Calculated properties

We ran DFT-PBE on NbSSe (P3m1, no. 156) (remark: doubtful) and found that its density of states N(E) averaged over approximately E_F ± 0.4 eV is 0.702 states/eV per atom. We ran r2SCAN+rVV10+SOC on a neutral S vacancy (site 6 of 7) in Mo3ReS7Te (P3m1) (36-atom cell) and found that its density of states N(E) averaged over approximately E_F ± 0.4 eV is 0.243 states/eV per atom. When the neutral Al self-interstitial in intermetallic NbAl12 (Im-3, no. 204) (26-atom cell) is calculated with optB88-vdW, the density of states N(E) averaged over approximately E_F ± 0.4 eV is 0.371 states/eV per atom. When Ga4AlAs2Sb3 (R3m, no. 160) is calculated with optB88-vdW, the density of states N(E) averaged over approximately E_F ± 0.4 eV is 0.041 states/eV per atom. We ran DFT-PBE on Hf at the Ti position in intermetallic TiW (Cmmm, no. 65) (25% Hf) and found that its density of states N(E) averaged over approximately E_F ± 0.4 eV is 1.181 states/eV per atom. When a neutral Te vacancy (next to 2 Bi) in BiSb3Te6 (Cm, no. 8) (30-atom cell) is calculated with PBE+rVV10L (remark: doubtful: the average over energy may be far from the value at the Fermi level itself, and can even change the other way), the density of states N(E) averaged over approximately E_F ± 0.4 eV is 0.186 states/eV per atom. When intermetallic AgGa2 (P4/mmm, no. 123) is calculated with DFT (LDA), the density of states N(E) averaged over approximately E_F ± 0.4 eV is 0.338 states/eV per atom. When Te at the As position in SrAg4AsSb (R3m, no. 160) (1 in 4) is calculated with DFT (LDA), the density of states N(E) averaged over approximately E_F ± 0.4 eV is 0.179 states/eV per atom. We ran DFT-PBE on As substituting for Si (next to 1 Mo, 5 Si and 4 W) in W2MoSi6 (Immm) (1 in 18) and found that its density of states N(E) averaged over approximately E_F ± 0.4 eV is 0.171 states/eV per atom. When intermetallic TaNbAl6 (C2/m, no. 12) is calculated with WC, the density of states N(E) averaged over approximately E_F ± 0.4 eV is 0.167 states/eV per atom. We ran RPBE on PdSe2 (Pa-3) and found that its density of states N(E) averaged over approximately E_F ± 0.4 eV is 0.555 states/eV per atom. When a neutral Ni-on-Fe antisite in FeNi2O4 (I41/amd) (28-atom cell) is calculated with DFT-PBE (remark: doubtful: the cells may be in different spin or electronic states, so their differences needn't come from the stated change), the density of states N(E) averaged over approximately E_F ± 0.4 eV is 0.429 states/eV per atom, the spin polarisation in the vicinity of the Fermi level is -73.16 % and the net spin magnetisation per cell is 6.001 μB. When O at the C position (site 1 of 3) in Nb2CN (Pm, no. 6) (1 in 6) is calculated with LAK, the density of states N(E) averaged over approximately E_F ± 0.4 eV is 0.366 states/eV per atom. We ran DFT-r2SCAN on a neutral Ge vacancy (next to 3 Co and 6 Ti) in Ti3Co3Ge2Si (P3, no. 143) (27-atom cell) and found that its density of states N(E) averaged over approximately E_F ± 0.4 eV is 0.614 states/eV per atom. When Ge2SiC (P3m1, no. 156) is calculated with DFT-PBE, the density of states N(E) averaged over approximately E_F ± 0.4 eV is 0.153 states/eV per atom. We ran vdW-DF2 on a neutral C vacancy in rock-salt hafnium(IV) carbide (32-atom cell) and found that its density of states N(E) averaged over approximately E_F ± 0.4 eV is 0.184 states/eV per atom. When B at the C position in titanium niobium carbide (TiNbC2) (R-3m, no. 166) (25% B) is calculated with DFT-r2SCAN, the density of states N(E) averaged over approximately E_F ± 0.4 eV is 0.278 states/eV per atom. When trimanganese diphosphide (C2/m, no. 12) is calculated with DFT (LDA), the density of states N(E) averaged over approximately E_F ± 0.4 eV is 1.008 states/eV per atom, the spin polarisation in the vicinity of the Fermi level is -10.48 % and the maximum site-projected spin moment is 2.587 μB. When a neutral interstitial H atom in SiSn (Ama2, no. 40) (48-atom cell) is calculated with DFT-PBEsol, the density of states N(E) averaged over approximately E_F ± 0.4 eV is 0.369 states/eV per atom. When a neutral Pb interstitial in SnPbSi4Ge6 (Pm) (24-atom cell) is calculated with DFT (LDA), the density of states N(E) averaged over approximately E_F ± 0.4 eV is 0.229 states/eV per atom. We ran DFT-PBE on Ga2AsSb (R3m, no. 160) and found that its density of states N(E) averaged over approximately E_F ± 0.4 eV is 0.042 states/eV per atom. When Pb at the Sn position in intermetallic MnCoSn2 (Fm-3m, no. 225) (12.5% Pb) is calculated with vdW-DF (remark: not the ground state), the density of states N(E) averaged over approximately E_F ± 0.4 eV is 1.053 states/eV per atom, the spin polarisation in the vicinity of the Fermi level is -49.91 %, the net spin magnetisation per cell is 12.73 μB and the maximum site-projected spin moment is 2.976 μB. We ran WC on O at the N position (site 2 of 4) in titanium molybdenum nitride (TiMoN2) (P3m1, no. 156) (6.25% O) (remark: doubtful: the average over energy may be far from the value at the Fermi level itself, and can even change the other way) and found that its density of states N(E) averaged over approximately E_F ± 0.4 eV is 0.505 states/eV per atom. We ran SCAN on a neutral Sn vacancy (next to 4 Ge) in SnGeSi (P3m1, no. 156) (24-atom cell) and found that its density of states N(E) averaged over approximately E_F ± 0.4 eV is 0.280 states/eV per atom. When a neutral O vacancy in calcium palladium oxide (CaPd3O4) (Pm-3n, no. 223) (32-atom cell) is calculated with DFT-r2SCAN, the density of states N(E) averaged over approximately E_F ± 0.4 eV is 0.246 states/eV per atom. When neutral antisite Zr on the Hf sublattice in hafnium zirconium titanium nitride (HfZr2TiN4) (Pmm2, no. 25) (32-atom cell) is calculated with DFT-r2SCAN, the density of states N(E) averaged over approximately E_F ± 0.4 eV is 0.346 states/eV per atom. We ran DFT-PBEsol on intermetallic WCu5 (P6322, no. 182) and found that its density of states N(E) averaged over approximately E_F ± 0.4 eV is 0.654 states/eV per atom. We ran DFT-PBE on Pd substituting for Rh in Li4RhH4 (I4/m) (1 in 4) and found that its density of states N(E) averaged over approximately E_F ± 0.4 eV is 0.127 states/eV per atom. We ran r2SCAN+rVV10 on neutral antisite Li on the S sublattice (site 3 of 3) in lithium titanium sulfide (LiTi3S6) (P-3m1, no. 164) (40-atom cell) and found that its density of states N(E) averaged over approximately E_F ± 0.4 eV is 0.417 states/eV per atom. We ran DFT-PBEsol on intermetallic V13Ni3 (P4/mmm, no. 123) and found that its density of states N(E) averaged over approximately E_F ± 0.4 eV is 1.208 states/eV per atom. We ran r2SCAN+SOC on Re at the W position (next to 4 V and 4 W) in intermetallic NbVW2 (P2/m, no. 10) (12.5% Re) and found that its density of states N(E) averaged over approximately E_F ± 0.4 eV is 0.693 states/eV per atom. When Ag at the Au position (next to 4 Au and 8 Pt) in intermetallic Pt5Au3 (I4/mmm, no. 139) (1 in 12) is calculated with RPBE, the density of states N(E) averaged over approximately E_F ± 0.4 eV is 0.898 states/eV per atom.